We ran DFT (PBEsol) on ordered HgSe₀.₅Te₀.₅ (P3m1) (uniaxially strained by +2.4% along [112̄0]) and found that its mean strain normal to the load axis is -0.916 %.
When CaMgS₂ (P4/mmm) is calculated with revTPSS, the CBM effective mass is 0.34 m_0.
When Ti2Nb5 (C2/m) (+2% biaxial strain in the (001) plane) is calculated with DFT (PBE), the atomic volume is 18 Å³/atom.
When Li₄CaCdGe₂ (R3̄m) (ε_biax = +2% in the (0001) plane) is calculated with SevenNet-0 (machine-learned potential), the atomic volume is 18 Å³/atom.